indium gallium oxide (amorphous, 1 In per 2 Ga), O atom (bonded to 2 In and 1 Ga; 3.47 Å from the defect) at interstitial H (charge -1; as H on metal; nearest metals Ga at 1.5 Å, Ga at 2.8 Å, Ga at 3.0 Å, Ga at 3.3 Å and In at 3.4 Å) / r²SCAN (remark: such values missed their lab check; a learned potential made the glass; usually not the lowest form at this charge) / NQCC C_Q for ¹⁷O 4.99 MHz / asymmetry η_Q of the quadrupole coupling tensor 0.30
amorphous In-Ga-Zn oxide (In:Ga:Zn = 3:2:1), O atom (bonded to 1 In and 2 Zn; 2.55 Å from the defect) at interstitial H (charge -1; as a hydroxyl; nearest metals Ga at 2.5 Å, In at 2.6 Å, Zn at 2.6 Å, Zn at 3.0 Å and In at 3.1 Å) / r²SCAN (remark: such values missed their lab check; a learned potential made the glass; it may ionize in a larger cell; metals trap two of the electrons, and in HSE06 such forms are almost never as stable as charge +1; includes a lasting rearrangement of the glass) / NQCC C_Q for ¹⁷O 6.25 MHz / asymmetry η_Q of the quadrupole coupling tensor 0.29
amorphous oxide with a metal composition of In:Ga:Zn = 2:1:1, O atom (bonded to 1 In, 1 Ga and 1 Zn; 3.23 Å from the defect) at interstitial H (charge -1; as a hydroxyl; nearest metals In at 2.4 Å, Ga at 2.5 Å, In at 2.8 Å, In at 2.8 Å and In at 3.2 Å) / LAK on r2SCAN geometries (remark: such values missed their lab check; a learned potential made the glass; it may ionize in a larger cell; metals trap two of the electrons, and in HSE06 such forms are almost never as stable as charge +1; includes a lasting rearrangement of the glass) / NQCC C_Q for ¹⁷O -4.96 MHz
amorphous oxide with a metal composition of In:Ga:Zn = 1:4:1, O atom (bonded to 1 In and 2 Ga at 1.84 to 2.15 Å), defect-free, quenched sample 8 / LAK on r2SCAN geometries (remark: such values missed their lab check; a learned potential made the glass) / NQCC C_Q for ¹⁷O 5.96 MHz
gallium zinc oxide (amorphous, 5 Ga per 1 Zn), O atom (bonded to 2 Ga and 1 Zn at 1.84 to 1.95 Å), defect-free, quenched sample 4 / LAK on r2SCAN geometries (remark: such values missed their lab check; a learned potential made the glass) / NQCC C_Q for ¹⁷O 5.23 MHz
amorphous oxide with a metal composition of In:Ga:Zn = 4:1:1, O atom (bonded to 2 In, 1 Ga and 1 Zn at 1.84 to 2.19 Å), defect-free, quenched sample 5 / LAK on r2SCAN geometries (remark: such values missed their lab check; a learned potential made the glass; the sign means little, as η is near 1) / NQCC C_Q for ¹⁷O -2.32 MHz
indium zinc oxide (amorphous, 2 In per 1 Zn), O atom (bonded to 2 In and 2 Zn; 3.15 Å from the defect) at an O vacancy holding two H (charge +2; as one H on metal and a hydroxyl; the missing O was bonded to 4 In; nearest metals In at 2.1 Å, In at 2.3 Å, In at 2.3 Å, In at 2.7 Å and Zn at 3.7 Å) / HSE06 on r2SCAN geometries (remark: such values missed their lab check; a learned potential made the glass) / NQCC C_Q for ¹⁷O 1.77 MHz
indium zinc oxide (amorphous, 1 In per 1 Zn), O atom (bonded to 4 Zn at 1.96 to 2.04 Å), defect-free, quenched sample 7 / r2SCAN with semicore states (remark: such values missed their lab check; a learned potential made the glass) / NQCC C_Q for ¹⁷O -2.05 MHz